{"compound": "monoclinic ordered CuIn0.5Ga0.5O2", "space_group": "P2/m", "method": "PBEsol", "lattice constant a [Å]": 5.450, "lattice constant b [Å]": 3.127, "lattice constant c [Å]": 6.015}